DFT results

* 28.2Al2O3–43.6ZrO2–28.2HfO2 glass (mol%): r2SCAN with HSE06's shift (remark: a learned potential made the glass) calculated E_g (Tauc) 5.364 eV, n at 633 nm 1.983
* 57SiO2–29GeO2–14CaO glass (mol%): r2SCAN with HSE06's shift (remark: a learned potential made the glass) calculated E_g (Tauc) 5.488 eV, n at 633 nm 1.579
* Si0.84Ca0.16O0.455N0.923 glass: r2SCAN with HSE06's shift (remark: a learned potential made the glass) calculated E_g (Tauc) 4.765 eV, n at 633 nm 1.866
* 51.5Al2O3–48.5SrO glass (mol%): r2SCAN with HSE06's shift (remark: a learned potential made the glass) calculated E_g (Tauc) 5.073 eV, n at 633 nm 1.671